{"formula": "NiVO4", "sg": "Cmcm, No. 63", "case": "neutral vacant O site (Va_{O})", "xc": "r2SCAN+U", "ΔM_tot per vacancy [μ_B]": 2}
{"formula": "Zn18TaW17N36 (10-10)", "sg": "P-6m2, No. 187", "xc": "r2SCAN", "surface energy σ [J m⁻²]": 2.41}
{"formula": "Ca4Zr4Ge7BO28", "sg": "P1, No. 1", "xc": "r2SCAN", "remark": "the magnetic order is undecided", "maximum on-site magnetic moment [μ_B]": 0.54, "saturation magnetisation μ_0M_s [T]": 0.02, "energy by which FM order is favored over the best competing order [meV per magnetic atom]": 0.0}
{"formula": "AgAlTe2", "sg": "I-42d, No. 122", "xc": "r2SCAN", "crystallographic density Dx [g cm⁻³]": 5.27, "decomposition energy (negative if stable) [meV atom⁻¹]": -49, "cohesion energy [eV/atom]": 3.19}
{"formula": "Zr8N5 (201)", "sg": "P-4m2, No. 115", "xc": "r2SCAN+rVV10", "surface energy σ [J m⁻²]": 2.26}
{"formula": "Ag8Pd(BC4N4)7(CN)4", "sg": "P1, No. 1", "xc": "HSE06", "calculated Eg [eV]": 0.07}
{"formula": "AgHg2GaS4", "sg": "I-42m, No. 121", "case": "Cl interstitial (Cl_{i})", "xc": "a hydrogen-like model (on r2SCAN's band mass)", "remark": "a hydrogen-like estimate", "donor energy level below the bottom of the conduction band [eV]": 0.01, "min(ET − EV, EC − ET) for the deepest defect level [eV]": 0.01}
{"formula": "Sn3TeS2", "sg": "P-3m1, No. 164", "xc": "rev-vdW-DF2", "magnetization M [μ_B/atom]": 0.00}
{"formula": "InSeS", "sg": "P21/c", "case": "(102) surface", "xc": "band alignment in G0W0 (on r2SCAN's bands)", "quasiparticle ionisation energy (IE) from G_0W_0 [eV]": 6.77, "G0W0 electron affinity of the most stable surface [eV]": 4.70}
{"formula": "Mn4FeGa", "sg": "C2/m, No. 12", "xc": "PBEsol", "rigidity modulus [GPa]": 72, "modulus of elasticity in tension [GPa]": 190}
{"formula": "ZrSn2O6", "sg": "P42/mnm", "xc": "r2SCAN", "rigidity modulus [GPa]": 97, "modulus of elasticity in tension [GPa]": 252}
{"formula": "Sc5GeS4", "sg": "I4/m", "xc": "r2SCAN", "formation energy from the elements [eV/atom]": -1.91}